Compound, Symmetry, Method, Result
ordered Cd0.8Hg0.2Te, Imm2, DFT (LDA), energy of formation -0.32 eV per atom
AuSbO2, P3m1, DFT (PBE), volume 18.0 Å³ per atom